{"formula": "D022 Ni3Nb", "xc": "DFT (PBEsol)", "near-Fermi-level density of states (DOS, window half-width ≈ 0.2 eV) [states/eV per atom]": 0.440, "mean Fermi speed [10⁵ m/s]": 3.854}